Computed values

Pd9Au2Hg2InSb2(0 0 1) surface (Amm2) was studied in r²SCAN, where its surface energy σ equals 0.8 J m⁻². Fe2RhAl2(1 0 5) surface (I4/mmm) was studied in r²SCAN, where its surface energy σ equals 2.1 J m⁻². Within r2SCAN+rVV10, LiSc6RuI12(11-20) surface (R-3) is found to have a surface energy σ of 0.2 J m⁻². Within r²SCAN, the (100) surface of sulvanite-type Cu3TaSe4 (P-43m) is found to have a surface energy σ of 0.5 J m⁻². Within r²SCAN, TaNb3N4(21-30) surface (P-6m2) is found to have a surface energy σ of 3.1 J m⁻². Ag2MgHfO4(0 0 1) surface (C2/c) was studied in r²SCAN, where its surface energy σ equals 0.9 J m⁻². The (120) surface of Ag48HgS23 (Amm2) was studied in r²SCAN (remark: perhaps lowered by a distortion), where its surface energy σ equals 0.3 J m⁻². Within r²SCAN, NbFeSb(1 1 1) surface (F-43m) (non-spin-polarized) (remark: may be polar) is found to have a surface energy σ of 2.1 J m⁻². The (02-21) surface of YAg4Sc3S8 (P3m1) was studied in r²SCAN, where its surface energy σ equals 0.4 J m⁻². GaBS2(10-13) surface (P63mc) was studied in r2SCAN+rVV10 (remark: may be polar), where its surface energy σ equals 0.5 J m⁻². Sr3TeSe2(1 3 0) surface (Immm) was studied in r2SCAN+rVV10, where its surface energy σ equals 0.5 J m⁻². Within r²SCAN, Ba16CaPt7O24(1 0 0) surface (Amm2) is found to have a surface energy σ of 0.5 J m⁻². Bi3SbTeSe3S4(0 0 1) surface (Cm) was studied in r2SCAN+rVV10, where its surface energy σ equals 0.2 J m⁻². Within r²SCAN, Tb2CdTe4(3 1 1) surface (Fd-3m) is found to have a surface energy σ of 0.5 J m⁻². Within r²SCAN, the (101) surface of TaIr7 (P4/mmm) is found to have a surface energy σ of 3.4 J m⁻². Li11Ti24N36(2 0 1) surface (Cmm2) was studied in r²SCAN, where its surface energy σ equals 1.0 J m⁻².